Simulation summary

formula  space group  functional  calculated band gap Eg [eV]
GeF4  Cmce  optB86b-vdW  4.36